First-principles data

CaLaLi4Ge4 (C2/m, No. 12)
functional: r²SCAN
mean density of states in a window of roughly ±0.2 eV centred on EF: 0.288 states/eV per atom

Ti2ZrMoSi4 (Pmm2, No. 25)
functional: r²SCAN
mean density of states in a window of roughly ±0.2 eV centred on EF: 0.577 states/eV per atom